Calculated properties

ordered AlSb0.125As0.875 in F-43m, silver in an interstitial position, an ordered alloy; HSE06 (remark: a lower state may be missing; this method missed its lab check); maximum stable charge state, q_max: 1 e; lowest stable charge state: 0.00 e
ordered ZnSe0.25S0.75 in P-43m, magnesium in an interstitial position, an ordered alloy; DD-RSH-CAM (remark: a lower state may be missing; a further charge may be stable; this method missed its lab check); maximum stable charge state, q_max: 2 e
BiSbTe3 in P2/m, oxygen in an interstitial position, an ordered alloy; DD-RSH-CAM (remark: a lower state may be missing; a further charge may be stable; a charge may not be stable; this method missed its lab check); maximum stable charge state, q_max: 0.00 e; lowest stable charge state: -2 e
GaAlSb2 in P-4m2, interstitial P, an ordered alloy; r²SCAN+rVV10 with HSE06 band edges (remark: a lower state may be missing); maximum stable charge state, q_max: 1 e; lowest stable charge state: -1 e
ordered Ga0.75Al0.25P in P-43m, lithium in an interstitial position, an ordered alloy; r²SCAN with HSE06 band edges (remark: a lower state may be missing); maximum stable charge state, q_max: 1 e; lowest stable charge state: 0.00 e
Bi3SbTe6 in R-3m, interstitial K, an ordered alloy; HSE06 (remark: a lower state may be missing; this method missed its lab check); maximum stable charge state, q_max: 1 e; lowest stable charge state: 0.00 e
ordered AlSb0.5As0.5 in P-4m2, phosphorus substituting for aluminum, an ordered alloy; HSE06; maximum stable charge state, q_max: 2 e; lowest stable charge state: 0.00 e
ordered Sc0.125Al0.875N in Cm, potassium substituting for aluminum, an ordered alloy, on the 2a site with 4 N neighbours at a mean 1.91 Å; r²SCAN with HSE06 band edges (remark: a lower state may be missing; a further charge may be stable); maximum stable charge state, q_max: 0.00 e; lowest stable charge state: -2 e
silicon carbodiimide nitride (Si2CN4) in Aea2, tungsten substituting for carbon; DD-RSH-CAM (remark: a further charge may be stable); maximum stable charge state, q_max: 2 e
InAl7N8 in Cm, Pt on In's site, an ordered alloy; HSE06; maximum stable charge state, q_max: 2 e; lowest stable charge state: -3 e
cubic strontium titanium oxide in Pm-3m, selenium substituting for oxygen; DD-RSH-CAM (remark: a further charge may be stable); maximum stable charge state, q_max: 4 e; lowest stable charge state: 0.00 e
ordered AlSb0.75As0.25 in P-43m, nitrogen in an interstitial position, an ordered alloy; r²SCAN+rVV10 with HSE06 band edges (remark: a lower state may be missing); maximum stable charge state, q_max: 1 e; lowest stable charge state: -3 e